Computed values

Na2 Se3 Sn2 (I2₁3, cubic), neutral vacancy on the Se sublattice, Se-rich | r2SCAN+rVV10 | defect formation enthalpy ΔH_f: 2.33 eV
Al1 Br4 Sb2 Te2(101) (P1̄, triclinic) | the study of adsorption in HSE06+D4 (starting from r2SCAN+rVV10's structures) | ΔE_ads(CO) at the HSE06-D4 level: -0.28 eV
As4 Cd1 In4 Se1 (R3m, rhombohedral), S interstitial defect | r2SCAN+rVV10, against HSE06's band edges | defect donor level below the conduction band edge: 0.34 eV | depth of the deepest CTL from the closest band edge: 0.10 eV
Al2 Nb1 Ti3(112̄0) (P3̄m1, trigonal) | the study of adsorption in HSE06+D4 (starting from r2SCAN's structures) | HSE06+D4 adsorption energy of chlorine: -2.88 eV
As2 Cs1 Rh2(001) (I4/mmm, tetragonal) | BEEF-vdW, on RPBE's structures | adsorption energy ΔE_H calculated with the BEEF-vdW functional: 0.62 eV | adsorption energy ΔE_S calculated with the BEEF-vdW functional: -0.72 eV | E_ads(H) − E_ads(S) (BEEF-vdW): 1.34 eV
ScHf5N6 (C2/m) | DFT (r2SCAN) | crystal density: 12.26 g/cm3 | decomposition energy (negative if stable): 14 meV atom⁻¹ | cohesive energy: 7.35 eV per atom | density of states at the Fermi energy: 0.28 per eV per atom
Bi1 K3 O4 (P2/c, monoclinic) | DFT (r2SCAN) | formation energy per atom: -1.43 eV per atom
monoclinic GeAs (C2/m) | r2SCAN+D4 | average volume per atom: 23.8 A^3/atom
Au4 Rh1(121) (I4/m, tetragonal) | r2SCAN+rVV10 | workfunction: 5.33 eV
CdZnSi2P4 (I-4), Ga on Si's site | the study of a defect (r2SCAN, against HSE06's band edges) | energy of formation of the defect with the Fermi energy at the gap centre, in the growth limit that favours it: 0.37 eV | defect formation energy at mid-gap on the lowest-energy site under the most favorable growth conditions: 0.22 eV
FeB-type HfB (Pnma, orthorhombic), dilute Cr impurity | DFT (LDA) | ΔH_sol(Cr on Hf site): 1.22 eV | solution energy of Cr on the Hf site at saturation: 1.37 eV | ΔV per Cr-for-Hf substitution: -8.5 Å^3
Al2 C1 Lu6(100) (P4/mmm, tetragonal) | r2SCAN+rVV10 | γ_surf: 1.43 J m-2
petedunnite (CaZnSi2O6) (C2/c) | an estimate of Ce³⁺'s light (r2SCAN+U ΔSCF and a learned potential's force constants) | estimated ΔE_Stokes(Ce³⁺): 0.26 eV | estimated FWHM of each of the two Ce³⁺ emission bands at 300 K: 215 meV
Ag1 Ga5 Rh6(100) (Cmmm, orthorhombic) | DFT (r2SCAN) | γ_surf: 1.62 J m-2
Ag3 Ba1 Si1 (P4/nmm, tetragonal) | DFT (r2SCAN) | crystal density: 7.01 g/cm3 | decomposition energy (negative if stable): 39 meV atom⁻¹ | cohesive energy: 3.30 eV per atom | density of states at the Fermi energy: 0.43 per eV per atom
Ga1 Nb6 Sn1(221) (Pm3̄, cubic) | DFT (r2SCAN) | γ_surf: 1.99 J m-2